Computed values

crystal; space group; case; theory; remark; result; experiment
LiAgSO4; I-4; -; r2SCAN+D3(BJ); doubtful; hole effective mass mh* harmonically averaged over directions 8.066 m_0; -
orthorhombic Mo2SnPb3; Fmm2; -; r2SCAN+SOC; -; E_form 0.31 eV atom⁻¹; -
LaFe2Ge2; I4/mmm; -; DFT (r2SCAN); -; softest optical mode frequency at q = 0 (negative if unstable) 107.8 1/cm; -
hexagonal YAl2; P6/mmm; -; DFT (r2SCAN); -; volume per atom 20.9 A^3/atom; -
tetragonal BaSrSbF; P4/nmm; -; DFT-PBEsol; -; "elastic stiffness coefficient c13 23.21 GPa; elastic stiffness coefficient c33 48.01 GPa; elastic stiffness coefficient c44 10.31 GPa; νH 0.321; polycrystalline P-wave velocity 3.082 km/s; vt (polycrystal) 1.584 km/s"; -
hexagonal Sc4InAl; P-6m2; +1.5% shear deformation between [0001] and [1-100]; BEEF-vdW; -; computed energy gap 0.00 eV; -
ZnTe; F-43m; -; OFR2; -; computed energy gap 1.56 eV; band gap 2.26 eV (298 K)
trigonal B4N2PAs; P3m1; at 6 gigapascals; DFT-PBEsol; -; electronic DOS in a window of about ±0.2 eV centered on the Fermi energy 0.088 states/eV per atom; -
cubic ScAu2Cd; Fm-3m; -; DFT-PBEsol; -; E_form -0.65 eV atom⁻¹; -
rhombohedral Ca3Zn3Bi2SbH3; R3; -; DFT (r2SCAN); -; computed energy gap 1.10 eV; -
triclinic AlBr2I; P-1; -; HSE06+D3; -; computed energy gap 4.70 eV; -
kesterite Cu2ZnGeTe4; -; under uniaxial strain of +2% in the [100] direction, other dimensions fixed; DFT (r2SCAN); -; "strain energy 2.638 meV/atom; uniaxial normal stress (compression negative) 1.516 GPa"; -